Calculated properties

We ran harmonic transition-state theory on rev-vdW-DF2 on the reaction Cu(CH3C(O)CHC(CH2)O)(acac)* → Cu(acac)* + CH3C(O)CHC(CH2)O* on Al-terminated θ-CuAl2(001) (acac: acetylacetonate) (remark: this method missed its lab check on barriers; the surface itself rearranges; a bond is so stretched that an adsorbate may be little more than its pieces) and found that its log10 of the rate constant of the forward reaction in s⁻¹ at 200 °C is 8.0, its log10 of the rate constant of the forward reaction in s⁻¹ at 300 °C is 8.8 and its log10 of the rate constant of the forward reaction in s⁻¹ at 400 °C is 9.4.